Calculated properties

crystal	system	functional	remark	result
α-cristobalite SiO2 (101) with silanol number αOH = 4.9 nm⁻² (single silanols)	surface O atom (bonded to 2 Si, and to Mg of the adsorbate; 1.7 Å below the adsorbate-free surface's top heavy atom) beside the adsorbed product of the step Mg-O-H* + HfCl4 → Mg-O-HfCl3* + HCl (earlier: MgCp2 binds at O-H and loses Cp as CpH, then H2O replaces the grafted group's Cp with OH, releasing CpH), adsorption density 0.61 nm⁻²	r2SCAN ΔSCF on r2SCAN+rVV10 geometries	its lab check passed, but had no case like this; the product may have lower forms	O 1s BE (vs. E_vac of the adsorbate-free surface, one-point calibration to experiment) 538.74 eV; ΔEB(O 1s) relative to the substrate line 0.77 eV; O 1s XPS shift due to initial-state effects, measured from the substrate's own peak 0.87 eV; O 1s core-level shift from the substrate line (final-state part only) -0.10 eV
Ru(0001), with a quarter layer of O in hcp hollows (2×2)	O atom (bonded to H and C, and to Ru of the surface; donating an H bond to O) of intact adsorbed iPrOH, coverage 0.99 per nm²	r2SCAN ΔSCF on r2SCAN+rVV10 geometries	-	O 1s core-electron binding energy (CEBE) from EF on a scale anchored to one measured line 532.94 eV
amorphous InGaZnO4 with a surface OH density of 6.9 nm⁻²	surface O atom (bonded to 2 Zn, and to Hf of the adsorbate; 0.2 Å below the adsorbate-free surface's top heavy atom) beside the adsorbed product of the step O-H* + O-HfCl3* → (O)2HfCl2* + HCl (earlier: HfCl4 binds at O-H and loses Cl as HCl), adsorption density 0.86 nm⁻²	PBEsol ΔSCF on r2SCAN+rVV10 geometries	its lab check passed, but had no case like this; one small patch, and a learned potential made the glass; the surface is metastable, as it has a lower form; the product may have lower forms	O 1s BE (vs. E_vac of the adsorbate-free surface, one-point calibration to experiment) 535.24 eV; ΔEB(O 1s) relative to the substrate line 0.60 eV
Mo(110)-(2×1) with 0.5 ML of O in threefold hollow sites	O atom (bonded to C) of intact adsorbed tricarbonyl(2,3-dimethylbutadiene)ruthenium, adsorption density 0.89 nm⁻²	RPBE ΔSCF on r2SCAN+rVV10 geometries	its lab check passed, but had no case like this; at best metastable, as a reacted form is lower	O 1s core-electron binding energy (CEBE) from EF on a scale anchored to one measured line 532.73 eV
hydroxylated (-111) surface of monoclinic HfO2 with 2.3 terminal and 2.3 bridging OH groups per nm²	O atom (in C2H7HfNO; bonded to H and Hf) of the adsorbed product of the step (O)2Hf(NMe2)2* + H2O → (O)2Hf(NMe2)(OH)* + HNMe2 (earlier: Hf(NMe2)4 binds at O-H and loses NMe2 as HNMe2, then the grafted group loses NMe2 as HNMe2 to another O-H), adsorption density 0.76 nm⁻²	r2SCAN ΔSCF on r2SCAN+rVV10 geometries	its lab check passed, but had no case like this; the product may have lower forms	O 1s BE (vs. E_vac of the adsorbate-free surface, one-point calibration to experiment) 536.63 eV; ΔEB(O 1s) relative to the substrate line 1.43 eV; O 1s XPS shift due to initial-state effects, measured from the substrate's own peak -0.02 eV; O 1s core-level shift from the substrate line (final-state part only) 1.45 eV
bare α-Al2O3(0001)	O atom (in C2H3O2; bonded to C; accepting an H bond from O) of reacted acetic acid (split into C2H3O2 (on Al) and H (on O)), coverage 0.73 per nm²	r2SCAN ΔSCF on r2SCAN+rVV10 geometries	other products may be lower	O 1s BE (vs. E_vac of the adsorbate-free surface, one-point calibration to experiment) 537.10 eV; ΔEB(O 1s) relative to the substrate line 1.76 eV; O 1s XPS shift due to initial-state effects, measured from the substrate's own peak 1.11 eV; O 1s core-level shift from the substrate line (final-state part only) 0.65 eV
gaseous benzaldehyde	O atom (bonded to C), isolated, in vacuum	HSE06 ΔSCF on r2SCAN+rVV10 geometries	-	vacuum-referenced O 1s core-level binding energy calibrated against one experimental peak 537.40 eV; shift in O 1s core ionisation energy relative to oxygen attached to 2 H in H2O gas -2.50 eV
clean RuAl(110) slab	O atom (bonded to C, and to Al of the surface) of intact adsorbed COS, adsorption density 1.00 nm⁻²	RPBE ΔSCF on r2SCAN+rVV10 geometries	its lab check passed, but had no case like this; at best metastable, as a reacted form is lower	O 1s core-electron binding energy (CEBE) from EF on a scale anchored to one measured line 530.39 eV
AlN(10-10), with one OH on each top Al and one H on each top N	surface O atom (bonded to 2 H and Al; donating an H bond to Cl, donating an H bond to O; 0.1 Å above the adsorbate-free surface's top heavy atom) beside reacted HCl (split into Cl (with no bond to the surface) and H (on O)), coverage 1.08 per nm²	PBEsol ΔSCF on r2SCAN+rVV10 geometries	its lab check passed, but had no case like this; the surface is metastable, as it has a lower form; other products may be lower	O 1s BE (vs. E_vac of the adsorbate-free surface, one-point calibration to experiment) 538.24 eV
a-HfO2/a-SiO2 capacitor with TiN(001) top and bottom electrodes and an extra 1.7 O atoms per nm²	O atom (bonded to 2 Hf at 1.97 Å with an angle of 157°; 3.2 Å from the defect's centre; 4.5 Å into the amorphous HfO2 from the electrode's outer plane) at Al on Hf's site (2.4 Å into the amorphous HfO2 from the electrode's outer plane) in a stack	PBEsol ΔSCF on r2SCAN geometries	atoms' shifts narrowly missed their lab check; one small model of the interface; includes a wider rearrangement of the stack; the oxide's binding energies are probably too high	BE(O 1s) from the Fermi level after calibration against a single measured line 530.25 eV
gaseous bis(acetylacetonato)zinc (Zn(acac)2)	O atom (bonded to C and Zn; one of 4 alike), isolated, in vacuum	r2SCAN ΔSCF on r2SCAN+rVV10 geometries	its lab check passed, but lacked some of these elements	vacuum-referenced O 1s core-level binding energy calibrated against one experimental peak 537.15 eV; shift in O 1s core ionisation energy relative to oxygen attached to 2 H in H2O gas -2.75 eV; initial-state component of the O 1s binding energy shift with respect to O coordinated by 2 H atoms in gaseous H2O -0.22 eV; O 1s final-state shift (screening part only) vs. O bonded to 2 H in H2O(g) -2.53 eV
Si(100)-(2×1), with one OH and one H on each dimer, and every OH on the same side of the row	O atom (in CH4O2S, which has no bond to the surface; bonded to H and S; donating an H bond to O) of reacted MeSO3H (split into CH4O2S (with no bond to the surface) and O (on Si)), coverage 0.85 per nm²	PBEsol ΔSCF on r2SCAN+rVV10 geometries	its lab check passed, but had no case like this; other products may be lower	O 1s BE (vs. E_vac of the adsorbate-free surface, one-point calibration to experiment) 537.09 eV